When the balanced reaction Mo(CH<sub>2</sub>CHCH<sub>2</sub>)<sub>4</sub>(g) + 2 CH<sub>3</sub>CH(CH<sub>3</sub>)OH(g) ⟶ Mo(s) + 4 CH<sub>3</sub>CHCH<sub>2</sub>(g) + 2 CH<sub>3</sub>C(CH<sub>3</sub>)O(g) is calculated with r2SCAN+rVV10//rev-vdW-DF2 (remark: this method missed its lab check, putting depositions too far uphill), the electronic reaction energy is -0.46 eV, the reaction free energy with each gas at 1 bar (200 °C) is -3.80 eV, the reaction free energy with each gas at 1 bar (300 °C) is -4.44 eV and the reaction free energy with each gas at 1 bar (400 °C) is -5.07 eV. We ran RPBE//rev-vdW-DF2 on the reaction RuCl2(CO)3(g) + 2/3 SiH3CH3(g) → Ru(s) + 2/3 SiCl3CH3(g) + 3 CO(g) + H2(g) (remark: this method missed its lab check, putting depositions too far uphill) and found that its electronic reaction energy is 0.53 eV, its reaction free energy with each gas at 1 bar (200 °C) is -1.49 eV, its reaction free energy with each gas at 1 bar (300 °C) is -1.87 eV and its reaction free energy with each gas at 1 bar (400 °C) is -2.24 eV.